DFT results

transition-state theory on rev-vdW-DF2//r²SCAN+rVV10 gives the reaction O-H* + HfCp(NMe2)3 → O-Hf(C5H5)(NMe2)2* + HNMe2 (HfCp(NMe2)3 = (cyclopentadienyl)tris(dimethylamido)hafnium) on methyl-terminated amorphous SiO2 with residual OH (2.8 Si-CH3 and 1.4 OH per nm²), a model of SiOCH (10 Pa gas pressure, 1.45 nm² cell) (remark: this method missed its lab check on sticking probabilities; one patch of a glass that a learned potential made; the slab may have a lower form) an Arrhenius E_a of the reaction from the adsorbed state at 250 °C of 0.07 eV, a decadic logarithm of the rate coefficient in s⁻¹ for reaction out of the adsorbed state at 250 °C of 11.9, a common logarithm of the rate coefficient for the reverse process (per second) at 250 °C of 4.7 and a log10 γ (γ = reaction probability per collision) at 250 °C of -0.2.